Simulation summary

1. Cs₄O₄Ru (C2/m, no. 12): PBEsol magnetic moment 0.22 μB/atom
2. C₄Cr₄Gd (I4/m, no. 87): SevenNet-0 (machine-learned potential) shear modulus (Hill average) 61.24 GPa, Young's modulus (Hill average) 162.9 GPa, elastic constant C11 236.2 GPa, elastic constant C12 121.5 GPa, elastic constant C13 124.7 GPa, elastic constant C33 220.5 GPa